tetragonal barium hydride iodide (001) covered by tetragonal Nb₄N₅ (001)
functional: r2SCAN+rVV10
d_min (film–substrate): 3.23 Å
interface dipole (ID): -0.01 eV

hexagonal CaAgP (101̄0) covered by cubic rhodium (111)
functional: r2SCAN+rVV10
d_min (film–substrate): 2.24 Å
interface dipole (ID): 1.67 eV

Fm-3m Cu(111) on R3c LiTaO3(11-20)
functional: r2SCAN+rVV10
d_min (film–substrate): 1.95 Å
interface dipole (ID): 0.79 eV

cubic carbon (111) covered by cubic thorium monotelluride (110)
functional: r2SCAN+rVV10
d_min (film–substrate): 2.29 Å

tetragonal silver zinc tin sulfide (001) covered by tetragonal platinum manganese (001)
functional: r2SCAN+rVV10
d_min (film–substrate): 2.47 Å
interface dipole (ID): 0.70 eV

cubic potassium sulfide (111) covered by trigonal IrGe₄ (0001)
functional: r2SCAN+rVV10
d_min (film–substrate): 2.31 Å
interface dipole (ID): 2.37 eV

cubic cadmium selenide (110) covered by cubic V₃Sb (110)
functional: r2SCAN+rVV10
d_min (film–substrate): 2.40 Å
interface dipole (ID): -0.71 eV

P63/mmc Ti3Al(10-10) on P21/c Pb2O3(10-2)
functional: r2SCAN+rVV10
d_min (film–substrate): 1.79 Å
interface dipole (ID): -0.80 eV

rhombohedral CuRhO₂ (011̄2) covered by hexagonal tantalum diboride (101̄2)
functional: r2SCAN+rVV10
d_min (film–substrate): 1.47 Å
interface dipole (ID): -0.10 eV

I4/mcm CuAl2(101) on P63/m Si3N4(10-10)
functional: r2SCAN+rVV10
d_min (film–substrate): 1.86 Å
interface dipole (ID): -0.78 eV

rhombohedral gallium oxide (0001) covered by hexagonal LaGa₂ (0001)
functional: r2SCAN+rVV10
d_min (film–substrate): 2.55 Å
interface dipole (ID): 0.14 eV

monoclinic yttrium orthosilicate (201̄) covered by tetragonal tantalum dioxide (110)
functional: r2SCAN+rVV10
d_min (film–substrate): 1.98 Å
interface dipole (ID): 1.48 eV

tetragonal barium ditelluride (112) covered by orthorhombic AuSn₄ (010)
functional: r2SCAN+rVV10
d_min (film–substrate): 2.96 Å
interface dipole (ID): 0.76 eV

Fm-3m Au(111) on Pa-3 MgTe2(100)
functional: r2SCAN+rVV10
d_min (film–substrate): 2.66 Å
interface dipole (ID): 0.43 eV

cubic ceria (111) covered by cubic lanthanum (111)
functional: r2SCAN+rVV10
d_min (film–substrate): 2.60 Å
interface dipole (ID): -1.07 eV

P4/mbm Nb3Si2(100) on P63mc CdSe(10-10)
functional: r2SCAN+rVV10
d_min (film–substrate): 2.59 Å
interface dipole (ID): -1.09 eV

P63/mmc Zr(0001) on P42/mnm GeO2(110)
functional: r2SCAN+rVV10
d_min (film–substrate): 2.20 Å
interface dipole (ID): -1.12 eV

cubic potassium iodide (100) covered by cubic zirconium nitride (100)
functional: r2SCAN+rVV10
d_min (film–substrate): 3.28 Å
interface dipole (ID): 0.60 eV

trigonal Cs₂PtC₂ (101̄0) covered by hexagonal vanadium aluminum carbide (0001)
functional: r2SCAN+rVV10
d_min (film–substrate): 3.51 Å
interface dipole (ID): 3.06 eV

monoclinic arsenic triselenide (010) covered by rhombohedral PdCoO₂ (011̄2)
functional: r2SCAN+rVV10
d_min (film–substrate): 2.44 Å
interface dipole (ID): 0.35 eV

cubic indium oxide (110) covered by cubic PdCu₃ (110)
functional: r2SCAN+rVV10
d_min (film–substrate): 1.90 Å
interface dipole (ID): -0.14 eV

Pm-3m ScAl3(100) on P-3m1 SrMg2Sb2(0001)
functional: r2SCAN+rVV10
d_min (film–substrate): 2.72 Å
interface dipole (ID): 0.40 eV

cubic hafnium dodecaboride (111) covered by orthorhombic titanium digermanide (010)
functional: r2SCAN+rVV10
d_min (film–substrate): 2.17 Å
contact potential difference V_CPD: -1.44 eV

hexagonal aluminum nitride (0001)A covered by cubic cobalt monosilicide (111)
functional: r2SCAN+rVV10
d_min (film–substrate): 1.82 Å
interface dipole (ID): 2.27 eV